DFT results

Sc4Pt2PdAg (space group No. 166), neutral antisite Sc on the Ag sublattice, 32-atom simulation cell, with respect to the elemental phases / PET-MAD-S 1.6 (machine-learned potential) / E_f 0.62 eV
TaPt2SSe5 (space group No. 8), neutral Ta vacancy defect, 36-atom simulation cell, with respect to the elemental phases / LDA (remark: doubtful: it includes the strain energy of another functional's geometry) / E_f 2.44 eV
In6GaPAs6 (space group No. 44), neutral antisite Ga on the As sublattice (site 4 of 6), 28-atom simulation cell, with respect to the elemental phases / PET-MAD-S 1.6 (machine-learned potential) / E_f 1.89 eV
Zr2Ti3CrN6 (space group No. 38), neutral N vacancy defect (site 5 of 6), 24-atom simulation cell, with respect to the elemental phases / MACE-MPA-0 (machine-learned potential) / E_f 2.53 eV
Sr4FeSbO8 (space group No. 65), neutral Sr vacancy defect (site 2 of 2), 28-atom simulation cell, with respect to the elemental phases / HSE06 (remark: not the ground state; doubtful: it includes the strain energy of another functional's geometry) / E_f 7.63 eV
Nb4AsP3 (space group No. 7), neutral antisite As on the P sublattice (site 1 of 3), 32-atom simulation cell, with respect to the elemental phases / HSE06 (remark: doubtful: it includes the strain energy of another functional's geometry) / E_f 0.64 eV
Sr2Cu4AlGe3 (space group No. 115), neutral Cu vacancy defect (site 2 of 3), 30-atom simulation cell, with respect to the elemental phases / PET-OMAD-S (machine-learned potential) / E_f 0.94 eV
UAl3 (space group Pm-3m), neutral U interstitial, 32-atom cell, U-rich / LDA (remark: doubtful: it includes the strain energy of another functional's geometry) / E_f 0.31 eV
BaMg6Sn2 (space group No. 123), neutral Sn vacancy defect, 36-atom simulation cell, with respect to the elemental phases / HSE06 (remark: doubtful: it includes the strain energy of another functional's geometry) / E_f 1.50 eV
Ca6AgGa5 (space group No. 65), neutral Ca vacancy defect (next to 2 Ag and 6 Ga), 36-atom simulation cell, with respect to the elemental phases / r2SCAN (remark: doubtful) / E_f 1.99 eV
CrAuF6 (space group No. 148), neutral Cr vacancy defect, 32-atom simulation cell, with respect to the elemental phases / r2SCAN (remark: doubtful) / E_f 10.31 eV
Ti2V2CrC5 (space group No. 160), neutral antisite Ti on the vanadium sublattice (site 2 of 2), 40-atom simulation cell, with respect to the elemental phases / PBEsol (remark: doubtful: the cells may differ in a second way, such as a distortion that only some of them made, so their differences needn't come from the stated change) / E_f -0.74 eV
Ba6PtS5 (space group C2/m), neutral S vacancy (site 3 of 3), 36-atom cell, from the pure elements / SOGGA (remark: doubtful: it includes the strain energy of another functional's geometry) / E_f 4.29 eV
InGa4NAs4 (space group No. 8), neutral Ga vacancy defect (site 3 of 4), 30-atom simulation cell, with respect to the elemental phases / SevenNet-0 (machine-learned potential) / E_f 1.93 eV
Ti10PtSb5 (space group No. 97), neutral antisite Ti on the Sb sublattice (next to 2 Pt and 8 Ti), 32-atom simulation cell, with respect to the elemental phases / r2SCAN / E_f 1.00 eV
Sc2Rh3Ga (space group P-3m1), neutral Rh vacancy (next to 3 Ga and 5 Sc), 36-atom cell, from the pure elements / PBEsol / E_f 1.88 eV